First-principles data

ordered In0.5Ga0.1Al0.4P0.6Sb0.4 (No. 8) by r²SCAN → energy of mixing ΔE_mix (reference states: In3Al2P3Sb2 and Ga3Al2P3Sb2, both in space group R3m) 13.23 meV/atom
InGa5Al4P6Sb4 (Cm) by SG4 → energy of mixing ΔE_mix (reference states: In3Al2P3Sb2 and Ga3Al2P3Sb2, both in space group R3m) -1.852 meV/atom